- rock-salt HfN (space group Fm-3m): DFT (PBEsol) near-Fermi-level density of states (DOS, window half-width ≈ 0.4 eV) 0.300 states/eV per atom
- TaWCo<sub>6</sub> (space group P4/mmm, #123), neutral Co vacancy (V<sub>Co</sub>) (next to 8 Co and 4 Ta), under -3.6% of biaxial strain in the (001) plane, 32-atom cell: DFT (PBEsol) near-Fermi-level density of states (DOS, window half-width ≈ 0.4 eV) 0.873 states/eV per atom, spin polarization near the Fermi level -10.62 %, maximum local spin moment 0.227 μB
- TeS<sub>3</sub> (space group Im-3m, #229), Se substituting for Te (Se<sub>Te</sub>), 1 in 8: DFT (PBE) near-Fermi-level density of states (DOS, window half-width ≈ 0.4 eV) 0.570 states/eV per atom
- Pt<sub>2</sub>S<sub>2</sub>SeTe (space group Pm, #6), I substituting for Se (I<sub>Se</sub>), 1 in 4: rVV10 near-Fermi-level density of states (DOS, window half-width ≈ 0.4 eV) 0.310 states/eV per atom
- WN (space group P3m1, #156), under +1% of biaxial strain in the (0001) plane: SCAN near-Fermi-level density of states (DOS, window half-width ≈ 0.4 eV) 0.486 states/eV per atom
- LaPt<sub>2</sub>Si (space group R-3m, #166), neutral Si vacancy (V<sub>Si</sub>), 32-atom cell: DFT (PBEsol) near-Fermi-level density of states (DOS, window half-width ≈ 0.4 eV) 0.509 states/eV per atom
- Li<sub>2</sub>MgMnPd<sub>4</sub> (space group R-3m, #166), In substituting for Pd (In<sub>Pd</sub>) (next to 4 Li, 1 Mg, 3 Mn and 6 Pd), 6.25% In: DFT (PBEsol) near-Fermi-level density of states (DOS, window half-width ≈ 0.4 eV) 0.334 states/eV per atom, spin polarization near the Fermi level -11.59 %, total spin moment m<sub>s</sub> of the cell 17.51 μB, maximum local spin moment 3.849 μB
- inverse perovskite Sc<sub>3</sub>InN: DFT (PBE) near-Fermi-level density of states (DOS, window half-width ≈ 0.4 eV) 0.462 states/eV per atom
- TiPtSe<sub>4</sub> (space group P-3m1, #164), Sb substituting for Ti (Sb<sub>Ti</sub>), 1 in 4: DFT (PBE) near-Fermi-level density of states (DOS, window half-width ≈ 0.4 eV) 0.242 states/eV per atom
- CuO (space group P4<sub>2</sub>/mmc, #131), neutral interstitial Li (Li<sub>i</sub>), 32-atom cell: vdW-DF-C09 near-Fermi-level density of states (DOS, window half-width ≈ 0.4 eV) 0.545 states/eV per atom
- TiW2B6 (space group R-3m), neutral W vacancy, 36-atom cell: DFT (PBE) near-Fermi-level density of states (DOS, window half-width ≈ 0.4 eV) 0.351 states/eV per atom
- HfPtSe<sub>2</sub>Te<sub>2</sub>, ultrathin sheet: DFT (PBE) (remark: doubtful) near-Fermi-level density of states (DOS, window half-width ≈ 0.4 eV) 0.254 states/eV per atom
- BaFeCoAs<sub>2</sub> (space group I-4m2, #119), Mo substituting for Fe (Mo<sub>Fe</sub>), 1 in 5: r²SCAN+rVV10 (remark: doubtful: the average over energy may be far from the value at the Fermi level itself, and can even change the other way) near-Fermi-level density of states (DOS, window half-width ≈ 0.4 eV) 0.595 states/eV per atom
- Hf<sub>3</sub>Zr<sub>2</sub>N<sub>5</sub> (space group C2/m, #12): r2SCAN meta-GGA near-Fermi-level density of states (DOS, window half-width ≈ 0.4 eV) 0.313 states/eV per atom
- Nb<sub>2</sub>STe<sub>3</sub>, ultrathin sheet: WC near-Fermi-level density of states (DOS, window half-width ≈ 0.4 eV) 0.692 states/eV per atom
- Sr<sub>2</sub>Co<sub>2</sub>O<sub>5</sub> (space group P4/mmm, #123), neutral O vacancy (V<sub>O</sub>) (next to 2 Co), 36-atom cell: DFT (PBE) near-Fermi-level density of states (DOS, window half-width ≈ 0.4 eV) 0.561 states/eV per atom, spin polarization near the Fermi level -79.96 %, maximum local spin moment 2.316 μB